| compound | symmetry | case | functional | remark | axial hyperfine parameter b of ⁹¹Zr (defined by A∥ = a + 2b) [MHz] |
|---|---|---|---|---|---|
| m-ZrO2 | - | Au-on-Zr substitution, charge -2, spin 1/2, about C1 symmetry, nucleus: Zr with 7 O at 2.07 to 2.30 Å, 3.05 Å from the atom with the most spin | r2SCAN on HSE06 geometries | hardly checked against measurements for such a metal; the isotropic part lacks core polarization; in a test radical the isotropic part was over 25% off the all-electron value | -0.25 |
| ordered Hf0.5Zr0.5O2 | Pc, #7 | W-on-Hf substitution paired with an Al-on-Zr substitution, polar orthorhombic phase, Hf and Zr in alternate (001) planes, charge +2, spin 1/2, about C1 symmetry, nucleus: Zr with 7 O at 2.05 to 2.53 Å, 2.53 Å from the atom with the most spin | DD-PBE0 on HSE06 geometries | the isotropic part lacks core polarization | -0.75 |